Formula  System  Functional  Remark  Result
bare W(110) slab  MoCl5 adsorbed on a full inhibitor layer of pinacolborane (bound by HBpin → BC6H12O2* + ½ H2; 2.7 per nm²), less one molecule per cell,, surface cell area 1.48 nm², p = 10 Pa  transition-state theory on rev-vdW-DF2//r2SCAN+rVV10  not checked against measurements; with estimated vibrations  log10(equilibrium coverage) of the molecularly adsorbed species at 400 °C, as a fraction of sites and with reactions neglected 0.0
hydroxylated wurtzite ZnO(0001), with 5.6 bridging OH per nm²  reaction Ru(EtCp)2 → Ru(EtCp)* + EtCp* (Ru(EtCp)2 = bis(ethylcyclopentadienyl)ruthenium) at a full inhibitor layer of (dimethylamino)trimethylsilane (bound by SiMe3(NMe2) + H* → SiC3H9* + C2H7N; 2.8 per nm²), 1.44 nm² cell  r2SCAN+rVV10  not checked against measurements; from a constrained structure, not a true saddle; other bonds change too; the polar slab has an unscreened field  transition-state energy relative to the separated reactants 5.14 eV; energy barrier with respect to the adsorbed state 5.65 eV; ΔETS, inhibited minus uninhibited surface, each at its best site 4.71 eV
bare Mo(110) slab  reaction MoCl5 → MoCl4* + Cl* at a full inhibitor layer of (dimethylamino)dimethyl(octyl)silane (bound by SiMe2(nOct)(NMe2) → SiC12H28N* + ½ H2; 2.6 per nm²), lateral cell area: 1.54 nm²  optB88-vdW//r2SCAN+rVV10  not checked against measurements; a product has no bond to the surface, and might desorb  ΔE, separated reactants → adsorbed products -2.64 eV
methylated amorphous SiO2 (a model of SiOCH), with 2.8 Si-CH3 and 1.4 OH per nm²  reaction O-H* + Ir(MeCp)(chd) → O-Ir(chd)* + MeCpH (Ir(MeCp)(chd) = (1,3-cyclohexadiene)(methylcyclopentadienyl)iridium) at a full inhibitor layer of (dimethylamino)trimethylsilane (bound by SiMe3(NMe2) + H* → SiC3H9* + C2H7N; 0.7 per nm²), 1.45 nm² cell, gas at 10 Pa  transition-state theory on r2SCAN+rVV10  not checked against measurements; one patch of a glass that a learned potential made; the slab may have a lower form; with estimated vibrations  lg(r_net / s⁻¹) per site, competing pathways excluded, T = 150 °C -16.8; lg(r_net / s⁻¹) per site, competing pathways excluded, T = 250 °C -12.9; lg(r_net / s⁻¹) per site, competing pathways excluded, T = 350 °C -10.7